Relaxed structures from a DFT study of AlI3 adsorbed on Al/Ir-terminated IrAl(110) precovered with 4.9 I per nm²

They can include metastable forms and reference structures, such as a clean host or a free molecule. Learned potentials proposed many of the starting structures, and made any amorphous part.

A slab (Al33I8Ir32), relaxed in rev-vdW-DF2 with the first 32 atoms held:
73
Lattice="10.4141 0 0 -3.4714 9.8185 0 0 0 25" pbc="T T F"
Ir 0.868 1.227 6
Al 3.471 1.227 6
Ir 6.075 1.227 6
Al 8.678 1.227 6
Al 0 3.682 6
Ir 2.603 3.682 6
Al 5.207 3.682 6
Ir 7.81 3.682 6
Ir -0.868 6.136 6
Al 1.736 6.136 6
Ir 4.339 6.136 6
Al 6.943 6.136 6
Al -1.736 8.591 6
Ir 0.868 8.591 6
Al 3.471 8.591 6
Ir 6.075 8.591 6
Al 0 0 8.126
Ir 2.603 0 8.126
Al 5.207 0 8.126
Ir 7.81 0 8.126
Ir -0.868 2.455 8.126
Al 1.736 2.455 8.126
Ir 4.339 2.455 8.126
Al 6.943 2.455 8.126
Al -1.736 4.909 8.126
Ir 0.868 4.909 8.126
Al 3.471 4.909 8.126
Ir 6.075 4.909 8.126
Ir -2.603 7.364 8.126
Al 0 7.364 8.126
Ir 2.603 7.364 8.126
Al 5.207 7.364 8.126
Ir 0.855 1.227 10.22
Al 3.459 1.221 10.229
Ir 6.085 1.227 10.197
Ir 2.595 3.691 10.218
Al 5.197 3.691 10.234
Ir 7.791 3.693 10.23
Ir -0.871 6.143 10.231
Ir 4.331 6.141 10.22
Ir 0.861 8.585 10.212
Al 3.482 8.58 10.225
Ir 6.104 8.579 10.217
Al 8.686 1.219 10.252
Al -0.014 3.68 10.276
Al 1.717 6.139 10.281
Al 6.957 6.145 10.278
Al -1.733 8.591 10.315
Ir 4.267 2.465 12.226
Ir 4.315 9.786 12.249
Ir 2.587 0.089 12.299
Ir 9.55 2.37 12.284
Ir 0.771 4.939 12.321
Ir 6.075 4.855 12.272
Ir 2.592 7.426 12.273
Al 3.396 4.95 12.449
Ir -2.583 7.378 12.42
Al 5.291 7.351 12.408
Al 1.743 9.814 12.357
Al 6.89 2.419 12.451
Al 1.674 2.48 12.514
Al 8.643 4.932 12.509
Al 0.005 7.373 12.773
Al -3.453 9.81 12.801
I 3.978 1.051 14.597
I 3.781 8.405 14.616
I 4.943 4.815 14.744
I 8.308 2.809 14.768
I 1.314 4.018 14.862
Al -2.416 7.47 14.894
I 0.244 0.056 15.698
I 0.148 7.46 15.671
I 7.251 6.131 17.002

A slab (Al33I8Ir32), relaxed in rev-vdW-DF2 with the first 32 atoms held:
73
Lattice="10.4141 0 0 -3.4714 9.8185 0 0 0 25" pbc="T T F"
Ir 0.868 1.227 6
Al 3.471 1.227 6
Ir 6.075 1.227 6
Al 8.678 1.227 6
Al 0 3.682 6
Ir 2.603 3.682 6
Al 5.207 3.682 6
Ir 7.81 3.682 6
Ir -0.868 6.136 6
Al 1.736 6.136 6
Ir 4.339 6.136 6
Al 6.943 6.136 6
Al -1.736 8.591 6
Ir 0.868 8.591 6
Al 3.471 8.591 6
Ir 6.075 8.591 6
Al 0 0 8.126
Ir 2.603 0 8.126
Al 5.207 0 8.126
Ir 7.81 0 8.126
Ir -0.868 2.455 8.126
Al 1.736 2.455 8.126
Ir 4.339 2.455 8.126
Al 6.943 2.455 8.126
Al -1.736 4.909 8.126
Ir 0.868 4.909 8.126
Al 3.471 4.909 8.126
Ir 6.075 4.909 8.126
Ir -2.603 7.364 8.126
Al 0 7.364 8.126
Ir 2.603 7.364 8.126
Al 5.207 7.364 8.126
Ir 0.872 1.216 10.216
Al 3.465 1.223 10.246
Ir 6.059 1.236 10.219
Al 8.689 1.219 10.228
Ir 2.601 3.676 10.23
Al 5.184 3.693 10.239
Ir 7.8 3.696 10.204
Ir -0.862 6.14 10.226
Ir 4.335 6.144 10.225
Ir 0.882 8.58 10.229
Ir 6.097 8.578 10.22
Al -0.005 3.671 10.263
Al 1.72 6.143 10.291
Al 6.949 6.154 10.261
Al -1.726 8.586 10.303
Al 3.498 8.586 10.257
Ir 7.922 0.015 12.255
Ir 2.585 0.076 12.3
Ir 9.546 2.368 12.258
Ir 4.296 2.469 12.332
Al 6.893 2.497 12.332
Ir 0.759 4.898 12.322
Ir 6.093 4.878 12.26
Al 3.364 4.976 12.348
Ir 2.609 7.429 12.319
Ir -2.582 7.351 12.398
Al 1.815 9.784 12.357
Al 1.673 2.446 12.514
Al 8.646 4.92 12.456
Al 5.279 7.392 12.528
Al 0.011 7.341 12.7
Al -3.406 9.769 12.791
I 3.979 0.716 14.605
I 7.981 1.745 14.618
I 4.826 4.227 14.563
I 1.074 3.848 14.859
Al -2.425 7.321 14.858
I 3.655 7.635 14.853
I 0.055 7.291 15.809
I -3.153 9.662 15.829
I 7.104 5.664 16.671

A slab (Al33I8Ir32), relaxed in rev-vdW-DF2 with the first 32 atoms held:
73
Lattice="10.4141 0 0 -3.4714 9.8185 0 0 0 25" pbc="T T F"
Ir 0.868 1.227 6
Al 3.471 1.227 6
Ir 6.075 1.227 6
Al 8.678 1.227 6
Al 0 3.682 6
Ir 2.603 3.682 6
Al 5.207 3.682 6
Ir 7.81 3.682 6
Ir -0.868 6.136 6
Al 1.736 6.136 6
Ir 4.339 6.136 6
Al 6.943 6.136 6
Al -1.736 8.591 6
Ir 0.868 8.591 6
Al 3.471 8.591 6
Ir 6.075 8.591 6
Al 0 0 8.126
Ir 2.603 0 8.126
Al 5.207 0 8.126
Ir 7.81 0 8.126
Ir -0.868 2.455 8.126
Al 1.736 2.455 8.126
Ir 4.339 2.455 8.126
Al 6.943 2.455 8.126
Al -1.736 4.909 8.126
Ir 0.868 4.909 8.126
Al 3.471 4.909 8.126
Ir 6.075 4.909 8.126
Ir -2.603 7.364 8.126
Al 0 7.364 8.126
Ir 2.603 7.364 8.126
Al 5.207 7.364 8.126
Ir 0.855 1.227 10.22
Al 3.459 1.221 10.229
Ir 6.085 1.227 10.197
Ir 2.595 3.69 10.218
Al 5.197 3.691 10.234
Ir 7.791 3.693 10.229
Ir -0.871 6.143 10.231
Ir 4.331 6.141 10.219
Ir 0.861 8.584 10.213
Al 3.482 8.58 10.226
Ir 6.103 8.58 10.217
Al 8.685 1.219 10.252
Al -0.014 3.681 10.276
Al 1.716 6.138 10.28
Al 6.957 6.145 10.278
Al -1.733 8.591 10.315
Ir 4.265 2.466 12.227
Ir 4.313 9.79 12.249
Ir 2.585 0.089 12.299
Ir 9.549 2.373 12.284
Ir 0.769 4.94 12.321
Ir 6.073 4.855 12.272
Ir 2.59 7.426 12.273
Al 3.394 4.951 12.45
Ir -2.584 7.379 12.419
Al 5.289 7.352 12.407
Al 1.743 9.815 12.357
Al 6.889 2.418 12.453
Al 1.673 2.48 12.515
Al 8.641 4.933 12.51
Al 0.003 7.374 12.772
Al -3.455 9.811 12.802
I 3.976 1.049 14.597
I 3.783 8.399 14.615
I 4.945 4.81 14.744
I 8.316 2.821 14.768
I 1.318 4.018 14.862
Al -2.411 7.471 14.894
I 0.242 0.053 15.698
I 0.149 7.46 15.672
I 7.256 6.127 17.002

A slab (Al33I8Ir32), relaxed in rev-vdW-DF2 with the first 32 atoms held:
73
Lattice="10.4141 0 0 -3.4714 9.8185 0 0 0 25" pbc="T T F"
Ir 0.868 1.227 6
Al 3.471 1.227 6
Ir 6.075 1.227 6
Al 8.678 1.227 6
Al 0 3.682 6
Ir 2.603 3.682 6
Al 5.207 3.682 6
Ir 7.81 3.682 6
Ir -0.868 6.136 6
Al 1.736 6.136 6
Ir 4.339 6.136 6
Al 6.943 6.136 6
Al -1.736 8.591 6
Ir 0.868 8.591 6
Al 3.471 8.591 6
Ir 6.075 8.591 6
Al 0 0 8.126
Ir 2.603 0 8.126
Al 5.207 0 8.126
Ir 7.81 0 8.126
Ir -0.868 2.455 8.126
Al 1.736 2.455 8.126
Ir 4.339 2.455 8.126
Al 6.943 2.455 8.126
Al -1.736 4.909 8.126
Ir 0.868 4.909 8.126
Al 3.471 4.909 8.126
Ir 6.075 4.909 8.126
Ir -2.603 7.364 8.126
Al 0 7.364 8.126
Ir 2.603 7.364 8.126
Al 5.207 7.364 8.126
Ir 0.897 1.217 10.202
Ir 6.082 1.216 10.218
Al 8.693 1.218 10.234
Ir 2.612 3.676 10.229
Ir 7.826 3.678 10.215
Ir -0.854 6.112 10.219
Ir 4.346 6.132 10.227
Al -1.711 8.576 10.242
Ir 0.894 8.587 10.223
Ir 6.093 8.568 10.198
Al 3.491 1.218 10.302
Al 0.013 3.673 10.269
Al 5.212 3.676 10.258
Al 1.75 6.125 10.303
Al 6.958 6.119 10.286
Al 3.483 8.585 10.267
Ir -0.78 2.347 12.27
Ir 4.456 2.431 12.332
Ir 0.938 4.784 12.342
Ir 6.142 4.807 12.319
Ir -2.466 7.324 12.294
Ir 2.739 7.351 12.34
Ir -0.795 9.694 12.313
Ir 4.467 9.775 12.266
Al 7.01 2.409 12.39
Al 0.126 7.27 12.397
Al 5.317 7.309 12.437
Al -3.415 9.775 12.38
Al 1.827 2.367 12.46
Al -1.709 4.864 12.548
Al 3.463 4.92 12.467
Al 1.78 9.812 12.552
I 8.396 1.459 14.655
I 4.92 3.962 14.691
I -2.085 8.736 14.66
I -0.047 5.026 14.913
I 2.279 8.194 14.94
I 2.137 2.077 16.86
Al 3.854 0.461 17.658
I 6.143 1.295 18.103
I -0.287 8.018 18.404

A slab (Al32I5Ir32), relaxed in rev-vdW-DF2 with the first 32 atoms held:
69
Lattice="10.4141 0 0 -3.4714 9.8185 0 0 0 25" pbc="T T F"
Ir 0.868 1.227 6
Al 3.471 1.227 6
Ir 6.075 1.227 6
Al 8.678 1.227 6
Al 0 3.682 6
Ir 2.603 3.682 6
Al 5.207 3.682 6
Ir 7.81 3.682 6
Ir -0.868 6.136 6
Al 1.736 6.136 6
Ir 4.339 6.136 6
Al 6.943 6.136 6
Al -1.736 8.591 6
Ir 0.868 8.591 6
Al 3.471 8.591 6
Ir 6.075 8.591 6
Al 0 0 8.126
Ir 2.603 0 8.126
Al 5.207 0 8.126
Ir 7.81 0 8.126
Ir -0.868 2.455 8.126
Al 1.736 2.455 8.126
Ir 4.339 2.455 8.126
Al 6.943 2.455 8.126
Al -1.736 4.909 8.126
Ir 0.868 4.909 8.126
Al 3.471 4.909 8.126
Ir 6.075 4.909 8.126
Ir -2.603 7.364 8.126
Al 0 7.364 8.126
Ir 2.603 7.364 8.126
Al 5.207 7.364 8.126
Ir 0.842 1.232 10.222
Al 3.449 1.243 10.243
Ir 6.056 1.25 10.2
Ir 2.591 3.705 10.222
Ir 7.802 3.687 10.225
Ir -0.875 6.142 10.225
Ir 4.326 6.139 10.218
Ir 0.841 8.601 10.2
Al 3.459 8.601 10.234
Ir 6.068 8.603 10.217
Al 8.667 1.234 10.266
Al -0.015 3.693 10.3
Al 5.191 3.698 10.296
Al 1.726 6.145 10.266
Al 6.937 6.141 10.258
Al -1.755 8.601 10.295
Ir 7.684 0.046 12.267
Ir 2.53 0.119 12.306
Ir 4.201 2.485 12.307
Ir 9.404 2.475 12.335
Ir 0.801 5.036 12.334
Ir 6.012 5.011 12.325
Ir 7.696 7.389 12.324
Ir 2.519 7.469 12.267
Al 5.15 0.041 12.385
Al 1.607 2.545 12.395
Al 6.832 2.511 12.442
Al -0.088 7.449 12.442
Al 5.143 7.411 12.391
Al -1.726 4.902 12.461
Al 10.37 0.009 12.557
Al 3.448 4.949 12.557
I 3.769 1.018 14.684
I 7.274 5.904 14.702
I 3.775 8.377 14.658
I -0.502 1.62 14.907
I 1.773 4.843 14.908
